| Crystal | Symmetry | Theory | Enthalpy of formation [eV atom⁻¹] |
|---|---|---|---|
| K2CdPb | Cmcm, #63 | optB88-vdW | -0.28 |